Calculated properties

monoclinic HfO2 (P21/c), S on O's site next to Zr on Hf's site, charge +1, spin 1/2, on the O site with 3 Hf at a mean 2.08 Å, about C1 symmetry, nucleus: Hf with 6 O at 2.05 to 2.25 Å and 1 S at 2.43 Å, 2.43 Å from the atom with the most spin / r2SCAN on HSE06 geometries (remark: this charge is never the stable one; the isotropic part lacks core polarization) / isotropic ¹⁷⁷Hf hyperfine coupling a 9.03 MHz / axial ¹⁷⁷Hf hyperfine coupling b (A∥ = a + 2b) 3.09 MHz
ordered Hf₀.₅Zr₀.₅O₂ (Pc), Y substitutional on Zr next to a F substitutional on O, polar orthorhombic phase, Hf and Zr in alternate (001) planes, charge -1, spin 1/2, on the O site with 1 Hf and 2 Zr at a mean 2.11 Å, about C1 symmetry, nucleus: Hf with 7 O at 2.06 to 2.23 Å, 3.39 Å from the atom with the most spin / DFT-HSE06 (remark: hardly checked against measurements for such a metal; this charge is never the stable one; the isotropic part lacks core polarization) / isotropic ¹⁷⁷Hf hyperfine coupling a 25.7 MHz / axial ¹⁷⁷Hf hyperfine coupling b (A∥ = a + 2b) -0.82 MHz